First-principles data

compound & theory & Mo–Br distance in the transition state, breaking bond [Å] & TS imaginary mode frequency with a frozen slab (absolute value) [cm^-1] & transition-state net Bader charge of the adsorbate [e] & zero-point energy contribution to the forward activation barrier [eV] \\
\hline
MoBr$_{2}$(ads) → MoBr(ads) + Br(ads) on hexagonal MoSi$_{2}$(10$\bar{1}$1) (Si termination) & rev-vdW-DF2 & 2.59 & 7 & -0.21 & -0.01 \\